DFT results

| Formula | System | Method | Remark | log10(k$_{f}$/s⁻¹) at 200 °C | log10(k$_{f}$/s⁻¹) at 300 °C | log10(k$_{f}$/s⁻¹) at 400 °C |
|---|---|---|---|---|---|---|
| step AlCl* → Al* + Cl* on the Al/Rh-terminated RhAl(110) surface with a P precoverage of 7.9 nm⁻² | cell cross-section 1.01 nm^2 | harmonic transition-state theory on RPBE//rev-vdW-DF2 | the surface itself rearranges; the layer rearranges into a lower form than its reference; the layer has a lower arrangement that the search missed; the barrier may be too high, as the path starts above the reactants' lowest state; counts from the reactant's rearranged layer; the top may be too high, as its layer is in a higher form than the reactant's; the search may have missed a lower arrangement of the layer | -10.2 | -6.2 | -3.4 |